monoclinic C8H8ClIO in P21/c was studied in r2SCAN+rVV10, where its electron occupation of the 2p subshell per carbon atom equals 2.8, its occupied C 2p band center relative to the valence band maximum equals -4.83 eV, its electron occupation of the 1s subshell per hydrogen atom equals 0.6, its occupied H 1s band center relative to the valence band maximum equals -5.88 eV, its electron occupation of the 2p subshell per oxygen atom equals 4.8 and its occupied O 2p band center relative to the valence band maximum equals -4.30 eV.
Within r2SCAN+rVV10, orthorhombic Sr2SnSbS5 in Cmc21 is found to have an electron occupation of the 5s subshell per tin atom of 1.4, a centroid of the occupied Sn 5s PDOS (E_F = 0) of -8.35 eV, an electron occupation of the 5p subshell per tin atom of 2.0, an electron occupation of the 5s subshell per antimony atom of 1.9, a centroid of the occupied Sb 5s PDOS (E_F = 0) of -9.31 eV and an electron occupation of the 5p subshell per antimony atom of 2.4.